Q: What does HSE06 hybrid DFT give for wurtzite-derived Mg2SbN3 (space group Cmc21)?
A: The lattice thermal conductivity along a at 300 K by the Boltzmann equation in HSE06 is 38.11 W/(m K), the lattice thermal conductivity along b at 300 K by the Boltzmann equation in HSE06 is 38.92 W/(m K), the lattice thermal conductivity along c at 300 K by the Boltzmann equation in HSE06 is 48.22 W/(m K), the free path beyond which half of the heat is carried at 300 K by the Boltzmann equation in HSE06 is 296.9 nm, the mean lattice thermal conductivity with one isotope of each element at 300 K by the Boltzmann equation in HSE06 is 43.22 W/(m K) and the share of the heat-carrying phonons' scattering that is by four-phonon collisions at 300 K by the Boltzmann equation in HSE06 is 2.2 %.

Q: What does HSE06 hybrid DFT give for orthorhombic SnZnN₂ (space group #33)?
A: The lattice thermal conductivity along a at 300 K by the Boltzmann equation in HSE06 is 45.55 W/(m K), the lattice thermal conductivity along b at 300 K by the Boltzmann equation in HSE06 is 44.15 W/(m K), the lattice thermal conductivity along c at 300 K by the Boltzmann equation in HSE06 is 47.73 W/(m K), the free path beyond which half of the heat is carried at 300 K by the Boltzmann equation in HSE06 is 257.1 nm, the mean lattice thermal conductivity with one isotope of each element at 300 K by the Boltzmann equation in HSE06 is 52.73 W/(m K) and the share of the heat-carrying phonons' scattering that is by four-phonon collisions at 300 K by the Boltzmann equation in HSE06 is 5.1 %.

Q: What does HSE06 hybrid DFT give for chalcopyrite BeSiAs2 (space group I-42d)?
A: The lattice thermal conductivity along a at 300 K by the Boltzmann equation in HSE06 is 137.84 W/(m K), the lattice thermal conductivity along b at 300 K by the Boltzmann equation in HSE06 is 137.84 W/(m K), the lattice thermal conductivity along c at 300 K by the Boltzmann equation in HSE06 is 141.69 W/(m K), the free path beyond which half of the heat is carried at 300 K by the Boltzmann equation in HSE06 is 441.1 nm, the mean lattice thermal conductivity with one isotope of each element at 300 K by the Boltzmann equation in HSE06 is 140.55 W/(m K) and the share of the heat-carrying phonons' scattering that is by four-phonon collisions at 300 K by the Boltzmann equation in HSE06 is 14.0 %.

Q: What does HSE06 hybrid DFT give for Au₂Sc₇Te₂ (space group #44) (remark: without scattering by electrons; metallic, and in good metals electrons carry most of the heat; the lattice part leaves out scattering by electrons, so may be too high)?
A: The lattice thermal conductivity along a at 300 K by the Boltzmann equation in HSE06 is 1.93 W/(m K), the lattice thermal conductivity along b at 300 K by the Boltzmann equation in HSE06 is 2.02 W/(m K), the lattice thermal conductivity along c at 300 K by the Boltzmann equation in HSE06 is 1.68 W/(m K), the mean lattice thermal conductivity with one isotope of each element at 300 K by the Boltzmann equation in HSE06 is 1.88 W/(m K) and the lattice thermal conductivity in its best direction at 300 K by the Boltzmann equation in HSE06 is 2.02 W/(m K).

Task: estimate the HSE06 hybrid DFT result for columbite-type Nb₂MgO₆.
Answer: lattice thermal conductivity along a at 300 K by the Boltzmann equation in HSE06 4.73 W/(m K), lattice thermal conductivity along b at 300 K by the Boltzmann equation in HSE06 4.58 W/(m K), lattice thermal conductivity along c at 300 K by the Boltzmann equation in HSE06 7.70 W/(m K), free path beyond which half of the heat is carried at 300 K by the Boltzmann equation in HSE06 31.1 nm, mean lattice thermal conductivity with one isotope of each element at 300 K by the Boltzmann equation in HSE06 5.70 W/(m K) and share of the heat-carrying phonons' scattering that is by four-phonon collisions at 300 K by the Boltzmann equation in HSE06 3.4 %

Q: What does HSE06 hybrid DFT give for MnAs₂O₆ (space group #162) (remark: without scattering by spins)?
A: The lattice thermal conductivity along a at 300 K by the Boltzmann equation in HSE06 is 18.08 W/(m K), the lattice thermal conductivity along b at 300 K by the Boltzmann equation in HSE06 is 18.08 W/(m K), the lattice thermal conductivity along c at 300 K by the Boltzmann equation in HSE06 is 6.15 W/(m K), the mean lattice thermal conductivity with one isotope of each element at 300 K by the Boltzmann equation in HSE06 is 14.12 W/(m K) and the lattice thermal conductivity in its best direction at 300 K by the Boltzmann equation in HSE06 is 18.08 W/(m K).

Task: estimate the HSE06 hybrid DFT result for In2WO6 (space group P42/mnm).
Answer: lattice thermal conductivity along a at 300 K by the Boltzmann equation in HSE06 10.38 W/(m K), lattice thermal conductivity along b at 300 K by the Boltzmann equation in HSE06 10.38 W/(m K), lattice thermal conductivity along c at 300 K by the Boltzmann equation in HSE06 10.26 W/(m K), free path beyond which half of the heat is carried at 300 K by the Boltzmann equation in HSE06 37.8 nm, mean lattice thermal conductivity with one isotope of each element at 300 K by the Boltzmann equation in HSE06 10.38 W/(m K) and share of the heat-carrying phonons' scattering that is by four-phonon collisions at 300 K by the Boltzmann equation in HSE06 5.9 %

Q: What does HSE06 hybrid DFT give for MgSb2O6 (space group P42/mnm)?
A: The lattice thermal conductivity along a at 300 K by the Boltzmann equation in HSE06 is 26.98 W/(m K), the lattice thermal conductivity along b at 300 K by the Boltzmann equation in HSE06 is 26.98 W/(m K), the lattice thermal conductivity along c at 300 K by the Boltzmann equation in HSE06 is 32.16 W/(m K), the free path beyond which half of the heat is carried at 300 K by the Boltzmann equation in HSE06 is 105.1 nm, the mean lattice thermal conductivity with one isotope of each element at 300 K by the Boltzmann equation in HSE06 is 29.18 W/(m K) and the share of the heat-carrying phonons' scattering that is by four-phonon collisions at 300 K by the Boltzmann equation in HSE06 is 2.0 %.

Q: What does HSE06 hybrid DFT give for Pb₃GeO₅ (space group #4)?
A: The lattice thermal conductivity along a at 300 K by the Boltzmann equation in HSE06 is 0.68 W/(m K), the lattice thermal conductivity along b at 300 K by the Boltzmann equation in HSE06 is 0.66 W/(m K), the lattice thermal conductivity along c at 300 K by the Boltzmann equation in HSE06 is 0.86 W/(m K), the free path beyond which half of the heat is carried at 300 K by the Boltzmann equation in HSE06 is 6.3 nm, the mean lattice thermal conductivity with one isotope of each element at 300 K by the Boltzmann equation in HSE06 is 0.74 W/(m K) and the share of the heat-carrying phonons' scattering that is by four-phonon collisions at 300 K by the Boltzmann equation in HSE06 is 22.6 %.

Q: What does HSE06 hybrid DFT give for Ga₂BiS₄ (space group #126)?
A: The lattice thermal conductivity along a at 300 K by the Boltzmann equation in HSE06 is 2.89 W/(m K), the lattice thermal conductivity along b at 300 K by the Boltzmann equation in HSE06 is 2.89 W/(m K), the lattice thermal conductivity along c at 300 K by the Boltzmann equation in HSE06 is 6.54 W/(m K), the free path beyond which half of the heat is carried at 300 K by the Boltzmann equation in HSE06 is 49.2 nm, the mean lattice thermal conductivity with one isotope of each element at 300 K by the Boltzmann equation in HSE06 is 4.17 W/(m K) and the share of the heat-carrying phonons' scattering that is by four-phonon collisions at 300 K by the Boltzmann equation in HSE06 is 8.1 %.

Task: estimate the HSE06 hybrid DFT result for BeZnO₂ (space group #122).
Answer: lattice thermal conductivity along a at 300 K by the Boltzmann equation in HSE06 27.57 W/(m K), lattice thermal conductivity along b at 300 K by the Boltzmann equation in HSE06 27.57 W/(m K), lattice thermal conductivity along c at 300 K by the Boltzmann equation in HSE06 23.82 W/(m K), free path beyond which half of the heat is carried at 300 K by the Boltzmann equation in HSE06 160.8 nm, mean lattice thermal conductivity with one isotope of each element at 300 K by the Boltzmann equation in HSE06 27.78 W/(m K) and share of the heat-carrying phonons' scattering that is by four-phonon collisions at 300 K by the Boltzmann equation in HSE06 4.0 %

Task: estimate the HSE06 hybrid DFT result for VHfO₄ (space group #12) (remark: without scattering by spins).
Answer: lattice thermal conductivity along a at 300 K by the Boltzmann equation in HSE06 7.45 W/(m K), lattice thermal conductivity along b at 300 K by the Boltzmann equation in HSE06 10.41 W/(m K), lattice thermal conductivity along c at 300 K by the Boltzmann equation in HSE06 6.13 W/(m K), mean lattice thermal conductivity with one isotope of each element at 300 K by the Boltzmann equation in HSE06 7.85 W/(m K) and lattice thermal conductivity in its best direction at 300 K by the Boltzmann equation in HSE06 10.41 W/(m K)

Task: estimate the HSE06 hybrid DFT result for Cu₂CaO₄ (space group #88).
Answer: lattice thermal conductivity along a at 300 K by the Boltzmann equation in HSE06 12.79 W/(m K), lattice thermal conductivity along b at 300 K by the Boltzmann equation in HSE06 12.79 W/(m K), lattice thermal conductivity along c at 300 K by the Boltzmann equation in HSE06 18.65 W/(m K), free path beyond which half of the heat is carried at 300 K by the Boltzmann equation in HSE06 54.6 nm, mean lattice thermal conductivity with one isotope of each element at 300 K by the Boltzmann equation in HSE06 14.91 W/(m K) and share of the heat-carrying phonons' scattering that is by four-phonon collisions at 300 K by the Boltzmann equation in HSE06 4.1 %

Task: estimate the HSE06 hybrid DFT result for monoclinic Eu₂SiO₄ (remark: without scattering by spins).
Answer: lattice thermal conductivity along a at 300 K by the Boltzmann equation in HSE06 1.28 W/(m K), lattice thermal conductivity along b at 300 K by the Boltzmann equation in HSE06 1.79 W/(m K), lattice thermal conductivity along c at 300 K by the Boltzmann equation in HSE06 1.31 W/(m K), mean lattice thermal conductivity with one isotope of each element at 300 K by the Boltzmann equation in HSE06 1.44 W/(m K) and lattice thermal conductivity in its best direction at 300 K by the Boltzmann equation in HSE06 1.79 W/(m K)

Task: estimate the HSE06 hybrid DFT result for MgAg₂GeO₄ (space group #82).
Answer: lattice thermal conductivity along a at 300 K by the Boltzmann equation in HSE06 1.07 W/(m K), lattice thermal conductivity along b at 300 K by the Boltzmann equation in HSE06 1.07 W/(m K), lattice thermal conductivity along c at 300 K by the Boltzmann equation in HSE06 0.90 W/(m K), free path beyond which half of the heat is carried at 300 K by the Boltzmann equation in HSE06 2.9 nm, mean lattice thermal conductivity with one isotope of each element at 300 K by the Boltzmann equation in HSE06 1.02 W/(m K) and share of the heat-carrying phonons' scattering that is by four-phonon collisions at 300 K by the Boltzmann equation in HSE06 37.0 %

Q: What does HSE06 hybrid DFT give for Ga₄GeSb₂Te (space group #121)?
A: The lattice thermal conductivity along a at 300 K by the Boltzmann equation in HSE06 is 13.47 W/(m K), the lattice thermal conductivity along b at 300 K by the Boltzmann equation in HSE06 is 13.47 W/(m K), the lattice thermal conductivity along c at 300 K by the Boltzmann equation in HSE06 is 12.02 W/(m K), the free path beyond which half of the heat is carried at 300 K by the Boltzmann equation in HSE06 is 126.4 nm, the mean lattice thermal conductivity with one isotope of each element at 300 K by the Boltzmann equation in HSE06 is 13.27 W/(m K) and the share of the heat-carrying phonons' scattering that is by four-phonon collisions at 300 K by the Boltzmann equation in HSE06 is 10.5 %.

Task: estimate the HSE06 hybrid DFT result for ZnGeS₃O₁₂ (space group #161).
Answer: lattice thermal conductivity along a at 300 K by the Boltzmann equation in HSE06 1.18 W/(m K), lattice thermal conductivity along b at 300 K by the Boltzmann equation in HSE06 1.18 W/(m K), lattice thermal conductivity along c at 300 K by the Boltzmann equation in HSE06 1.76 W/(m K), free path beyond which half of the heat is carried at 300 K by the Boltzmann equation in HSE06 8.1 nm, mean lattice thermal conductivity with one isotope of each element at 300 K by the Boltzmann equation in HSE06 1.38 W/(m K) and share of the heat-carrying phonons' scattering that is by four-phonon collisions at 300 K by the Boltzmann equation in HSE06 35.9 %

Q: What does HSE06 hybrid DFT give for Zn₄MgTe₅ (space group #156)?
A: The lattice thermal conductivity along a at 300 K by the Boltzmann equation in HSE06 is 11.60 W/(m K), the lattice thermal conductivity along b at 300 K by the Boltzmann equation in HSE06 is 11.60 W/(m K), the lattice thermal conductivity along c at 300 K by the Boltzmann equation in HSE06 is 7.40 W/(m K), the free path beyond which half of the heat is carried at 300 K by the Boltzmann equation in HSE06 is 246.0 nm, the mean lattice thermal conductivity with one isotope of each element at 300 K by the Boltzmann equation in HSE06 is 10.56 W/(m K) and the share of the heat-carrying phonons' scattering that is by four-phonon collisions at 300 K by the Boltzmann equation in HSE06 is 15.7 %.

Q: What does HSE06 hybrid DFT give for CoAsS (space group #31)?
A: The lattice thermal conductivity along a at 300 K by the Boltzmann equation in HSE06 is 59.15 W/(m K), the lattice thermal conductivity along b at 300 K by the Boltzmann equation in HSE06 is 46.77 W/(m K), the lattice thermal conductivity along c at 300 K by the Boltzmann equation in HSE06 is 53.46 W/(m K), the free path beyond which half of the heat is carried at 300 K by the Boltzmann equation in HSE06 is 117.5 nm, the mean lattice thermal conductivity with one isotope of each element at 300 K by the Boltzmann equation in HSE06 is 53.65 W/(m K) and the share of the heat-carrying phonons' scattering that is by four-phonon collisions at 300 K by the Boltzmann equation in HSE06 is 2.9 %.

Q: What does HSE06 hybrid DFT give for CaScAlSiO6 (space group P21/c)?
A: The lattice thermal conductivity along a at 300 K by the Boltzmann equation in HSE06 is 6.19 W/(m K), the lattice thermal conductivity along b at 300 K by the Boltzmann equation in HSE06 is 4.32 W/(m K), the lattice thermal conductivity along c at 300 K by the Boltzmann equation in HSE06 is 4.78 W/(m K), the free path beyond which half of the heat is carried at 300 K by the Boltzmann equation in HSE06 is 23.9 nm, the mean lattice thermal conductivity with one isotope of each element at 300 K by the Boltzmann equation in HSE06 is 4.95 W/(m K) and the share of the heat-carrying phonons' scattering that is by four-phonon collisions at 300 K by the Boltzmann equation in HSE06 is 10.0 %.

Q: What does HSE06 hybrid DFT give for KLa2NbO6 (space group C2/m)?
A: The lattice thermal conductivity along a at 300 K by the Boltzmann equation in HSE06 is 3.41 W/(m K), the lattice thermal conductivity along b at 300 K by the Boltzmann equation in HSE06 is 4.08 W/(m K), the lattice thermal conductivity along c at 300 K by the Boltzmann equation in HSE06 is 2.63 W/(m K), the free path beyond which half of the heat is carried at 300 K by the Boltzmann equation in HSE06 is 27.4 nm, the mean lattice thermal conductivity with one isotope of each element at 300 K by the Boltzmann equation in HSE06 is 3.35 W/(m K) and the share of the heat-carrying phonons' scattering that is by four-phonon collisions at 300 K by the Boltzmann equation in HSE06 is 4.5 %.

Q: What does HSE06 hybrid DFT give for ScAuO₂ (space group #166)?
A: The lattice thermal conductivity along a at 300 K by the Boltzmann equation in HSE06 is 17.70 W/(m K), the lattice thermal conductivity along b at 300 K by the Boltzmann equation in HSE06 is 17.70 W/(m K), the lattice thermal conductivity along c at 300 K by the Boltzmann equation in HSE06 is 28.74 W/(m K), the free path beyond which half of the heat is carried at 300 K by the Boltzmann equation in HSE06 is 68.0 nm, the mean lattice thermal conductivity with one isotope of each element at 300 K by the Boltzmann equation in HSE06 is 21.39 W/(m K) and the share of the heat-carrying phonons' scattering that is by four-phonon collisions at 300 K by the Boltzmann equation in HSE06 is 13.2 %.

Q: What does HSE06 hybrid DFT give for Sr4BiO7 (space group P21) (remark: without scattering by spins)?
A: The lattice thermal conductivity along a at 300 K by the Boltzmann equation in HSE06 is 1.80 W/(m K), the lattice thermal conductivity along b at 300 K by the Boltzmann equation in HSE06 is 1.50 W/(m K), the lattice thermal conductivity along c at 300 K by the Boltzmann equation in HSE06 is 1.74 W/(m K), the mean lattice thermal conductivity with one isotope of each element at 300 K by the Boltzmann equation in HSE06 is 1.67 W/(m K) and the lattice thermal conductivity in its best direction at 300 K by the Boltzmann equation in HSE06 is 1.82 W/(m K).

Q: What does HSE06 hybrid DFT give for boron subarsenide (B₆As)?
A: The lattice thermal conductivity along a at 300 K by the Boltzmann equation in HSE06 is 163.17 W/(m K), the lattice thermal conductivity along b at 300 K by the Boltzmann equation in HSE06 is 163.17 W/(m K), the lattice thermal conductivity along c at 300 K by the Boltzmann equation in HSE06 is 132.22 W/(m K), the free path beyond which half of the heat is carried at 300 K by the Boltzmann equation in HSE06 is 631.2 nm, the mean lattice thermal conductivity with one isotope of each element at 300 K by the Boltzmann equation in HSE06 is 165.58 W/(m K) and the share of the heat-carrying phonons' scattering that is by four-phonon collisions at 300 K by the Boltzmann equation in HSE06 is 1.0 %.
In experiments on it, the thermal conductivity is 120 W/(m K) (single crystal, 298 K) and the thermal conductivity is 1.2 W/(cm K), or 120 W/(m K) (rhombohedral).

Q: What does HSE06 hybrid DFT give for Y4CuTe3 (space group Cmmm) (remark: without scattering by electrons; metallic, and in good metals electrons carry most of the heat; the lattice part leaves out scattering by electrons, so may be too high)?
A: The lattice thermal conductivity along a at 300 K by the Boltzmann equation in HSE06 is 8.25 W/(m K), the lattice thermal conductivity along b at 300 K by the Boltzmann equation in HSE06 is 6.38 W/(m K), the lattice thermal conductivity along c at 300 K by the Boltzmann equation in HSE06 is 7.63 W/(m K), the mean lattice thermal conductivity with one isotope of each element at 300 K by the Boltzmann equation in HSE06 is 7.51 W/(m K) and the lattice thermal conductivity in its best direction at 300 K by the Boltzmann equation in HSE06 is 8.25 W/(m K).

Q: What does HSE06 hybrid DFT give for GaCdAgTe₃ (space group #8)?
A: The lattice thermal conductivity along a at 300 K by the Boltzmann equation in HSE06 is 2.27 W/(m K), the lattice thermal conductivity along b at 300 K by the Boltzmann equation in HSE06 is 2.45 W/(m K), the lattice thermal conductivity along c at 300 K by the Boltzmann equation in HSE06 is 2.20 W/(m K), the free path beyond which half of the heat is carried at 300 K by the Boltzmann equation in HSE06 is 97.2 nm, the mean lattice thermal conductivity with one isotope of each element at 300 K by the Boltzmann equation in HSE06 is 2.30 W/(m K) and the share of the heat-carrying phonons' scattering that is by four-phonon collisions at 300 K by the Boltzmann equation in HSE06 is 21.0 %.

Q: What does HSE06 hybrid DFT give for SnIn₅Sb₃Te (space group #1) (remark: k-mesh untested)?
A: The lattice thermal conductivity along a at 300 K by the Boltzmann equation in HSE06 is 5.89 W/(m K), the lattice thermal conductivity along b at 300 K by the Boltzmann equation in HSE06 is 5.95 W/(m K), the lattice thermal conductivity along c at 300 K by the Boltzmann equation in HSE06 is 5.94 W/(m K), the mean lattice thermal conductivity with one isotope of each element at 300 K by the Boltzmann equation in HSE06 is 5.97 W/(m K) and the lattice thermal conductivity in its best direction at 300 K by the Boltzmann equation in HSE06 is 6.03 W/(m K).

Task: estimate the HSE06 hybrid DFT result for Zn₃CdS₄ (space group #215).
Answer: lattice thermal conductivity along a at 300 K by the Boltzmann equation in HSE06 16.43 W/(m K), lattice thermal conductivity along b at 300 K by the Boltzmann equation in HSE06 16.43 W/(m K), lattice thermal conductivity along c at 300 K by the Boltzmann equation in HSE06 16.43 W/(m K), free path beyond which half of the heat is carried at 300 K by the Boltzmann equation in HSE06 256.6 nm, mean lattice thermal conductivity with one isotope of each element at 300 K by the Boltzmann equation in HSE06 17.28 W/(m K) and share of the heat-carrying phonons' scattering that is by four-phonon collisions at 300 K by the Boltzmann equation in HSE06 17.6 %

Q: What does HSE06 hybrid DFT give for BeTe (space group F-43m)?
A: The lattice thermal conductivity along a at 300 K by the Boltzmann equation in HSE06 is 87.15 W/(m K), the lattice thermal conductivity along b at 300 K by the Boltzmann equation in HSE06 is 87.15 W/(m K), the lattice thermal conductivity along c at 300 K by the Boltzmann equation in HSE06 is 87.15 W/(m K), the free path beyond which half of the heat is carried at 300 K by the Boltzmann equation in HSE06 is 186.2 nm, the mean lattice thermal conductivity with one isotope of each element at 300 K by the Boltzmann equation in HSE06 is 189.26 W/(m K) and the share of the heat-carrying phonons' scattering that is by four-phonon collisions at 300 K by the Boltzmann equation in HSE06 is 10.0 %.

Q: What does HSE06 hybrid DFT give for Pm₂Se₃ (space group #62)?
A: The lattice thermal conductivity along a at 300 K by the Boltzmann equation in HSE06 is 1.82 W/(m K), the lattice thermal conductivity along b at 300 K by the Boltzmann equation in HSE06 is 2.85 W/(m K), the lattice thermal conductivity along c at 300 K by the Boltzmann equation in HSE06 is 1.78 W/(m K), the free path beyond which half of the heat is carried at 300 K by the Boltzmann equation in HSE06 is 13.6 nm, the mean lattice thermal conductivity with one isotope of each element at 300 K by the Boltzmann equation in HSE06 is 2.18 W/(m K) and the share of the heat-carrying phonons' scattering that is by four-phonon collisions at 300 K by the Boltzmann equation in HSE06 is 8.0 %.

Task: estimate the HSE06 hybrid DFT result for SnCdAg₂Se₂S₂ (space group #5).
Answer: lattice thermal conductivity along a at 300 K by the Boltzmann equation in HSE06 1.13 W/(m K), lattice thermal conductivity along b at 300 K by the Boltzmann equation in HSE06 1.04 W/(m K), lattice thermal conductivity along c at 300 K by the Boltzmann equation in HSE06 1.19 W/(m K), free path beyond which half of the heat is carried at 300 K by the Boltzmann equation in HSE06 44.2 nm, mean lattice thermal conductivity with one isotope of each element at 300 K by the Boltzmann equation in HSE06 1.12 W/(m K) and share of the heat-carrying phonons' scattering that is by four-phonon collisions at 300 K by the Boltzmann equation in HSE06 28.6 %

Task: estimate the HSE06 hybrid DFT result for NiGeO3 (space group R-3) (remark: without scattering by spins).
Answer: lattice thermal conductivity along a at 300 K by the Boltzmann equation in HSE06 17.63 W/(m K), lattice thermal conductivity along b at 300 K by the Boltzmann equation in HSE06 17.63 W/(m K), lattice thermal conductivity along c at 300 K by the Boltzmann equation in HSE06 15.58 W/(m K), mean lattice thermal conductivity with one isotope of each element at 300 K by the Boltzmann equation in HSE06 17.32 W/(m K) and lattice thermal conductivity in its best direction at 300 K by the Boltzmann equation in HSE06 17.63 W/(m K)